formula  symmetry  case  measured  functional  remark  result
monoclinic Zr2Ti5NiSi8  Pm  neutral Si vacancy (site 3 of 8), 32-atom supercell  -  GGA-PBEsol  -  N(E) within ~0.4 eV of E_F 0.591 states/eV per atom
Ti2Cl3I3  Amm2  Sn substituting for Ti, 1 in 8  -  r2SCAN+D3(BJ)  doubtful: the cells may differ in a second way, such as a distortion that only some of them made, so their differences needn't come from the stated change  cell parameter a 6.485 angstrom; cell parameter along the b axis 11.70 angstrom; length of lattice vector c 6.899 angstrom; average nearest-neighbor distance at the 7-coordinate dopant site 3.067 angstrom; volumetric strain based on volume per atom 6.134 %
tetragonal Mg4Au3Ga  P4/mmm  Zn at the Ga position, 1 in every 4 substituted  -  r²SCAN  -  cell parameter a 3.260 angstrom; length of lattice vector c 13.32 angstrom; average nearest-neighbor distance at the 14-coordinate dopant site 3.064 angstrom; volumetric strain based on volume per atom -0.651 %
monoclinic Cs2CdSbH  P2_1/m  -  -  GGA-PBEsol  -  compression modulus 14 GPa
Zn2SiO4-V  -  In at the Zn position (site 2 of 3), 1 in every 8 substituted  undoped Zn2SiO4 (willemite, R-3): band gap = 5.4 eV  HSE06  -  calculated maximum gap around the Fermi energy 3.384 eV; calculated energy gap between occupied and unoccupied states 0.000 eV
monoclinic ordered YSi1.5Ge1.5  C2/m  -  -  GGA-PBEsol  -  E_form -0.48 eV/atom
Zn6S5Se  C2  -  -  HSE06  -  cell parameter a 12.23 angstrom; cell parameter along the b axis 5.470 angstrom; length of lattice vector c 7.737 angstrom
rhombohedral Co3Zn(11-20) surface  R-3m  d_slab = 5.0 Å  -  HSE06  -  total magnetic moment per atom 1.49 μB/atom
Ti3Co4Al  P4/mmm  Hg substituting for Al, 1 in 4  -  r²SCAN  -  N(E) within ~0.4 eV of E_F 0.400 states/eV per atom; degree of spin polarisation around E_F 74.03 %; highest spin moment of any atom 1.192 μ_B
tetragonal ordered Mg0.25Zn0.75Se  I-42m  -  -  HSE06  -  calculated maximum gap around the Fermi energy 2.620 eV; calculated energy gap between occupied and unoccupied states 2.620 eV
monoclinic Fr4IrO4  C2/m  -  -  HISS  not the ground state  calculated maximum gap around the Fermi energy 2.641 eV; calculated energy gap between occupied and unoccupied states 2.641 eV; highest spin moment of any atom 1.514 μ_B
monoclinic ZrTeS4  C2/m  atomically thin sheet, number of layers: 1  -  r2SCAN+D3(BJ)  -  E_form -0.86 eV/atom